We ran derived from perturbation theory for the dielectric response (r2SCAN) on Ba3Zr2Se3S4 (I4/mmm) and found that its largest principal refractive index is 2.79 and its max. principal BEC of Zr is 7.95 e.